crystal; space group; system; theory; remark; result
AlN(0001), with NH2 on three in four of the top Al atoms and NH3 on the rest; -; reaction N-H* + Ru(PhEt)(Et-chd) → N-Ru(PhEt)(Et-chd·H)* (Ru(PhEt)(Et-chd) = (1-ethyl-1,4-cyclohexadiene)(ethylbenzene)ruthenium), 1.00 nm² cell; ωB97M-V//r2SCAN+rVV10; "r2SCAN+rVV10 missed its lab check on barriers; a lower path may exist; the polar slab has an unscreened field"; transition-state energy relative to the separated reactants 2.06 eV
low-density a-InGaZnO4 model with ρ = 4.75 g·cm⁻³; -; hydroxyl's O at interstitial H (charge +1); r2SCAN with a full core hole; "such values missed their lab check; a learned potential made the glass; some sites include a lasting rearrangement of the glass"; "O K-edge XAS centroid (528–548 eV, 1 eV broadening, calibrated to the measured ZnO peak), averaged over the 3 sites bonded to 2 In and 1 Zn 538.86 eV; O K-edge XAS centroid (528–548 eV, 1 eV broadening, calibrated to the measured ZnO peak), averaged over the 6 sites bonded to 1 In and 2 Zn 539.28 eV; O K-edge XAS onset shift vs. the same atom without the defect (mean of 16 sites) 1.91 eV; chemical shift of the O K absorption edge onset relative to the same atom with no defect (bottom of the range over 16 sites) 1.10 eV; shift in the O K-edge onset energy relative to the same atom in the defect-free structure, highest value among 16 sites 2.60 eV; 1σ scatter of the energy shift of the O K-edge XAS onset over 16 sites 0.51 eV"
Ni5Al3; Cmmm; 0.2 at.% excess Al, with the a axis shorter than b; PBEsol + transition-state theory with r2SCAN vibrations; "the same calculation in r2SCAN missed its lab check on diffusion in compounds; a lower path may exist"; "local Arrhenius slope −kB ∂ln D/∂(1/T) at 300 °C for net-transport, non-tracer D of whole formula units along a 3.04 eV; log10 of the mass-transport (not tracer) diffusion coefficient of whole formula units in cm²/s at 100 °C along the a axis -43.8; log10 of the mass-transport (not tracer) diffusion coefficient of whole formula units in cm²/s at 300 °C along the a axis -29.5; log10 of the mass-transport (not tracer) diffusion coefficient of whole formula units in cm²/s at 400 °C along the a axis -25.5"
the reaction cyclo[C(CC)CCC(CH2)CHCH]* → cyclo[C(CC)CCC(CH)CHCH]* + H* on Ru(10-15); -; -; harmonic transition-state theory on RPBE//rev-vdW-DF2; -; "log10 of the rate constant of the forward reaction in s⁻¹ at 200 °C 3.9; log10 of the rate constant of the forward reaction in s⁻¹ at 300 °C 5.6; log10 of the rate constant of the forward reaction in s⁻¹ at 400 °C 6.7; log10 kb (s⁻¹ per site, unit coverages) at 300 °C 7.9"
H-covered Si(110); -; "reaction Si3H8(g) + H* → SiH3* + Si2H6(g) (exchange with a surface group; the molecule's Si atom gives one of its own H atoms to the leaving group, and takes the surface's) at a surface Si atom, 1.25 nm² cell"; ωB97M-V//r2SCAN+rVV10; not checked against measurements; "activation barrier relative to the adsorbed state 1.76 eV; transition-state energy relative to the separated reactants 1.33 eV; backward barrier from the adsorbed products 1.79 eV; overall activation energy, largest rise from any state to a later one, with desorption included 1.86 eV"
wurtzite GaN doped with 16.7% B on the cation sites; -; (0001) thin film, in-plane biaxial strain +2%, one Ga40B8N48 quasirandom supercell, homogeneous ferroelectric switching along the path through the planar h-BN-like configuration; r²SCAN; -; half of the polarisation reversal 2P_s along the c-axis 137.5 μC/cm2
dissociation step *CH3CH(C)NC(CH3)NCH(CH)CH3 → *CH3CH(CH)NC(CH3)N + *CH3CHC on the (0001) facet of Co; -; -; harmonic transition-state theory on r2SCAN+rVV10//rev-vdW-DF2; "the same calculation in rev-vdW-DF2 missed its lab check on barriers; its magnetic state may differ from rev-vdW-DF2's"; "log10 of the rate constant of the forward reaction in s⁻¹ at 200 °C 11.3; log10 of the rate constant of the forward reaction in s⁻¹ at 300 °C 11.6; log10 of the rate constant of the forward reaction in s⁻¹ at 400 °C 11.9; log10 kb (s⁻¹ per site, unit coverages) at 300 °C 2.3"
a-InGaZnO (In:Ga:Zn = 1:3:2); -; O atom (bonded to 1 In, 2 Ga and 1 Zn at 1.85 to 2.43 Å), defect-free, melt-quenched sample 2; HSE06 on r2SCAN geometries; "such values missed their lab check; a learned potential made the glass"; C_Q(¹⁷O) 3.23 MHz
zinc blende Ge0.5Si0.5; -; substitutional tungsten on the silicon site, ordered structure, neutral charge state, 2 unpaired electrons, defect concentration 1×10²⁰ cm⁻³; PBEsol (partly with r2SCAN force constants) + T-matrix and Boltzmann transport; "the same calculation in r2SCAN missed its lab check; leaves out scattering by the defect's spin or reorientation; from a small supercell, whose images affect the defect strongly; the real, disordered material conducts heat much less well"; "average defect scattering rate of 0.5 THz phonons from the force-constant difference alone 0.030 ns⁻¹; average defect scattering rate of 1 THz phonons from the force-constant difference alone 0.55 ns⁻¹; average defect scattering rate of 1.5 THz phonons from the force-constant difference alone 3.8 ns⁻¹; average defect scattering rate of 2 THz phonons from the force-constant difference alone 39 ns⁻¹; average defect scattering rate of 3 THz phonons from the force-constant difference alone 88 ns⁻¹; average defect scattering rate of 4 THz phonons from the force-constant difference alone 67 ns⁻¹"
NbOI2-type monolayer of NbOCl2 in its polar form; -; doped by two symmetric gates, carriers at 300 K, atoms held fixed; LDA; "not checked against measurements; rough if the carriers fill a light pocket"; "Fermi level (VBM set to zero) when doped with 10×10¹³ holes per square centimetre -5 meV; Fermi level (VBM set to zero) when doped with 3×10¹³ holes per square centimetre 26 meV; Fermi level (VBM set to zero) when doped with 1×10¹³ holes per square centimetre 55 meV; EF − EC at n = 1×10¹³ cm⁻² 12 meV; EF − EC at n = 3×10¹³ cm⁻² 65 meV"
pristine iridium (111) substrate; -; "N atom (bonded to 2 C and Zr, and to Ir of the surface; one of 2 alike) of intact adsorbed Zr(NMe2)4, adsorbate coverage of 0.98 per nm²"; r2SCAN ΔSCF on r2SCAN+rVV10 geometries; its lab check passed, but had no case like this; N 1s core-level binding energy (CLBE, Fermi-level reference, aligned to one measured peak) 397.92 eV
a-Si3N4 with an areal density of 4.3 per nm² for NH2 and 4.3 per nm² for NH; -; "reaction [C2H3O2]* + MoO2(acac)2 → acac* + [C2H3O2]MoO2(acac) (MoO2(acac)2 = bis(acetylacetonato)dioxomolybdenum) at a full inhibitor layer of acetic acid (bound by AcOH + NH2* → C2H3O2* + NH3; 4.3 per nm²), supercell area 1.16 nm², p_gas = 10 Pa"; transition-state theory on ωB97M-V//r2SCAN+rVV10; "not checked against measurements; a higher saddle may lie on the way; from a constrained structure, not a true saddle; its edge-sharing tetrahedra may be unusually reactive; one patch of a glass that a learned potential made; the slab has a lower form; with estimated vibrations"; "log10 of net reaction events per site per second at 150 °C, disregarding competing reactions -27.3; log10 of net reaction events per site per second at 250 °C, disregarding competing reactions -22.9; log10 of net reaction events per site per second at 350 °C, disregarding competing reactions -19.9"